Crystal, Space group, Method, Enthalpy of formation [eV/atom]
PtTa₂Te₆, "C2/m, no. 12", r2SCAN+rVV10, -0.38